HSEsol predicts that In₈Bi₃P₅ (C2) (remark: doubtful: it includes the strain energy of another functional's geometry) has an excess enthalpy over a mechanical mixture of P42/mnm InBi and P42/mnm InP of 82.14 meV/atom.

HSE06 hybrid DFT predicts that a neutral Rh antisite on the Hf site (Rh_Hf) in HfIrRh₂ (P4/mmm) (32-atom cell) has an average DOS within approximately ±0.4 eV of the Fermi level of 0.542 states/eV per atom.

GGA-PBEsol predicts that a neutral Mg vacancy defect (Vac_Mg) in Mg₂LaNi₉ (R3̄m) (36-atom cell, from the pure elements) has a ΔE_f of 2.75 eV.

r2SCAN meta-GGA gives Sb replacing Te (Sb_Te) (site 1 of 2) in Pb₅SSe₂Te₂ (Fmm2) (1 in 6) an energy of substitution of 1.26 eV.

r2SCAN meta-GGA predicts that a neutral Al vacancy defect (Vac_Al) (next to 1 As and 3 Sb) in In₄Al₃As₄Sb₃ (R3m) (42-atom cell, from the pure elements) has a ΔE_f of 2.98 eV.

GGA-PBEsol gives the (110) face of Mg₂Nb₂O₇ (C2/m) (5.2 Å film) an EA of 3.61 eV.

r2SCAN meta-GGA predicts that Ta₂CrC₃ (P3̄m1) has a length of lattice vector a of 3.132 angstrom and a c of 14.85 angstrom.

HSE06 hybrid DFT gives the (010) surface of La2CoAg (P21/m) (6.7 Å film) an average DOS within approximately ±0.2 eV of the Fermi level of 0.515 states/eV per atom.

HSE06 hybrid DFT gives Mg2Zn3O5 (C2) a length of lattice vector a of 10.18 angstrom, a unit-cell edge length b of 4.565 angstrom, a c of 7.203 angstrom, a ρ_calc of 4.538 g cm⁻³, a mean NN distance of 1.970 angstrom and a cell angle beta (conventional cell) of 134.8 deg.

OFR2 predicts that AuBiOS (Cmme) has an average DOS within approximately ±0.4 eV of the Fermi level of 0.046 states/eV per atom.

r2SCAN+D3(BJ)-ATM predicts that the (001) face of potassium uranate (I4/mmm) (19.8 Å film) has a surface energy of 0.32 J m-2.

v2-sregTM predicts that Ca2GaAl (Cmcm) has an average DOS within approximately ±0.4 eV of the Fermi level of 0.607 states/eV per atom.

r2SCAN meta-GGA gives the (010) face of In₅PAsSb₃ (Imm2) (8.9 Å film) a surface energy of 0.47 J m-2.

SevenNet-l3i5 (machine-learned potential) gives Cl replacing C (Cl_C) in Mn₃SnC (Pm3̄m) (1 in 7) an energy of substitution of 1.90 eV.

GGA-PBEsol predicts that PdAu₂In (I4̄m2) has an average DOS within approximately ±0.4 eV of the Fermi level of 0.353 states/eV per atom.

r2SCAN meta-GGA predicts that Mg substituting for Na in NaC (Immm) (1 in 16) has a length of lattice vector a of 4.068 angstrom, a unit-cell edge length b of 5.318 angstrom, a c of 6.307 angstrom, an average bond length at the dopant site (6 nearest neighbors) of 2.385 angstrom and a ΔV/V (per-atom volumes) of -3.042 %.